Computed values

compound, space group, method, calculated energy gap [eV]
tetragonal ZrMoNi₂Si₄, "P4mm, no. 99", vdW-DF3-opt2, 0.0